{"formula": "Bi2ScSbSe6", "sg": "Cm, no. 8", "case": "freestanding sheet, 2L", "xc": "HSE06+D3", "remark": "doubtful", "IP [eV]": 6.07}
{"formula": "gallium antimonide (100)", "sg": "I-4m2, no. 119", "case": "d_slab = 13.6 Å", "xc": "r2SCAN meta-GGA", "γ_surf [J m-2]": 0.44}